Simulation summary

Formula & Symmetry & System & Method & Result \\
\hline
CaB$_2$O$_4$-I & - & - & HSE06 & theoretical least direct gap 7.38 eV \\
intermetallic Sc$_2$InGa$_2$ & P4/mbm, No. 127 & (310) surface & r2SCAN & surface energy 1.23 J/m² \\
Si$_3$(BO$_3$)$_4$ & I-43d, No. 220 & - & r2SCAN & density 2.02 g/cm³; energy above competing phases 28 meV/atom; cohesive energy 6.58 eV/atom \\
Ba3PtZrSe2S4 & Cc & - & r2SCAN & volume 27.4 Å³ per atom \\